Calculated properties

With Stillinger-Weber (force field), we obtain for Cd3Zn2S3Se2 in Cm a polycrystalline shear modulus in the Voigt-Reuss-Hill approximation of 35.45 GPa, a Young's modulus (Voigt–Reuss–Hill average) of 90.62 GPa, a polycrystalline Poisson's ratio ν (Hill average) of 0.278, an aggregate compressional wave velocity VP of 4.790 km s⁻¹, a S-wave velocity of the polycrystalline material of 2.655 km s⁻¹ and a Debye temperature from elastic constants of 305.9 K.